First-principles data

vdW-DF-cx run on TaS2 (R-3m) finished: density of states within about 0.2 eV of the Fermi level = 0.503 states/eV per atom, mean Fermi velocity = 5.194 10⁵ m/s
r2SCAN run on Ta2WSiC4 (P3m1), +1.6% biaxial strain in the (0001) plane finished: lattice constant a = 3.303 Å, lattice constant c = 11.07 Å, density = 9.875 g/cm³, mean distance to the nearest neighbour = 1.985 Å, shortest distance from C to its first shell of neighbours = 1.911 Å, longest distance from C to its first shell of neighbours = 2.158 Å
PBEsol run on MgScGaO₄ (Imma) finished: calculated smallest direct gap = 2.929 eV
r2SCAN run on MgZnSe₂ (P3m1) finished: hole mass (harmonic mean over directions) = 0.425 m_e
PET-OMat-S (machine-learned potential) run on Zn₉AlGa₂ (P1̄) (remark: doubtful: it relaxed to a cell whose proportions differ from the given one's by over 8%) finished: formation energy = 0.02 eV/atom
PET-MAD-S 1.6 (machine-learned potential) run on Ti₆CN₅ (P3̄1m) (remark: without LO-TO splitting) finished: highest zone-center phonon frequency = 723 cm-1
vdW-DF3-opt1 run on Sr₄ZnAu (P4/mmm) finished: calculated band gap = 0.00 eV
r2SCAN run on Sn2GeSi (R3m) finished: density of states within about 0.2 eV of the Fermi level = 0.076 states/eV per atom